DFT results

We ran ωB97M-V//r²SCAN+rVV10 on the etch step (*O)3Si(OH) + HF(g) + H2O(g) → (*O)3SiF + H2O(g) + H2O(g) (HF replacing OH, with H2O as the proton's relay) on amorphous SiO2 with 4.1 OH per nm² (at a site where one Si atom starts bonded to O at 1.60, O at 1.63, O at 1.64, O at 1.64 Å, 1.45 nm² cell) (remark: not checked against measurements; one patch of a glass that a learned potential made; one site of one small amorphous model; the surface is metastable, as it has a lower form) and found that its pre-reaction coadsorption energy of both molecules, negative when bound is -1.22 eV, its reaction energy ΔE = E(separated products) − E(separated reactants) is -0.32 eV, its energy of reaction from the isolated reactants to the adsorbed products, without desorption is -1.21 eV and its energy required to desorb both product molecules into the gas phase is 0.89 eV.